| Compound | Case | Theory | Remark | Result |
|---|---|---|---|---|
| Ir at the coincidence boundary between Mo (001) and TiN (001) | substituting for Mo 1.6 Å from the interface plane, one solute atom per 0.79 nm², matched at 8:9 surface cells, rotated by 45°, TiN strained by -0.7% and -0.7% | DFT (r2SCAN) | not checked against measurements; an idealized interface, with no sites tried inside the TiN | energy of the segregated solute minus that of the solute on a substitutional site in bulk Mo -0.85 eV |
| Pt at the Σ5 (210)[001] symmetric tilt grain boundary in bcc Mo | one solute atom per 0.89 nm² | DFT (PBEsol) | the same calculation in r2SCAN missed its lab check | energy change on moving the solute from a substitutional site in bulk Mo to the most stable segregation site -1.12 eV |